Pd3In2S2 [R-3m], neutral O interstitial, 28-atom cell; MS-B86bl; electronic density of states near the Fermi level (within about 0.4 eV) 0.380 states/eV per atom
Pd-Ni compound PdNi7 [P4/mmm], gold at the palladium position (Au_Pd), 25% Au substitution; PBEsol+DMFT; highest long-lived on-site d-electron moment in the paramagnetic (PM) phase 0.398 Bohr magnetons; largest instantaneous d-shell magnetic moment 1.046 Bohr magnetons
titanium silicide (TiSi2) [C2/c], palladium at the silicon position (Pd_Si) (12-fold site), 1 in every 20 substituted; WC; electronic density of states near the Fermi level (within about 0.4 eV) 0.361 states/eV per atom
Au-Cu compound Au3Cu7 [P-1], neutral copper-on-gold antisite (Cu_Au) (next to 2 Au and 10 Cu), 30-atom simulation cell; DFT-PBEsol; electronic density of states near the Fermi level (within about 0.4 eV) 0.294 states/eV per atom
francium sodium thallium chloride (Fr2NaTlCl6) [Fm-3m]; PET-MAD-S 1.6 (machine-learned potential); polycrystalline shear modulus in the Voigt-Reuss-Hill approximation 15.16 GPa; E_VRH 38.22 GPa; elastic constant C11 50.23 GPa; elastic constant C12 14.82 GPa; elastic constant C44 13.66 GPa; Hill-averaged Poisson ratio 0.261
U-Co-Al compound U2Co2Al [P4/mbm], (100)-oriented surface, 10.5 Å thin film; DFT (LDA); electronic density of states near the Fermi level (within about 0.2 eV) 2.015 states/eV per atom; spin polarisation near the Fermi level 40.27 %; largest local spin magnetic moment μ_spin 1.795 Bohr magnetons
vanadium ruthenium germanide (V2Ru3Ge2) [R3m]; hybrid DFT (HSE06); computed E_gap 0.8 eV
A15 Nb3Sn [Pm-3n], tantalum at the niobium position (Ta_Nb), 1 in every 24 substituted; hybrid DFT (HSE06) (remark: doubtful: the cells may differ in a second way, such as a distortion that only some of them made, so their differences needn't come from the stated change); electronic density of states near the Fermi level (within about 0.4 eV) 0.819 states/eV per atom